Ag₃SbS₄ (Pmn2₁)
functional: r2SCAN
average vibrational frequency of the silver atoms: 65 cm⁻¹
average vibrational frequency of the antimony atoms: 151 cm⁻¹
average vibrational frequency of the sulfur atoms: 231 cm⁻¹